Calculated properties

Calculations on BaAu2Zn3 [P6/mmm] with DFT (r2SCAN) yield an ε′(633 nm) of -15 and an optical dielectric constant (imaginary part, 633 nm) of 12.

With DFT (r2SCAN), we obtain for ScMgAl2 [P4/mmm] an ε′(633 nm) of -2.3 and an optical dielectric constant (imaginary part, 633 nm) of 28.